Simulation summary

CoCu (P6₃/mmc); DFT-PBEsol; volume per atom 10.9 A^3/atom